We ran DFT-PBEsol on Ni2SbPO8 (Imm2) and found that its lowest Γ-point phonon frequency excluding acoustic modes (imaginary reported as negative) is 73.49 cm⁻¹.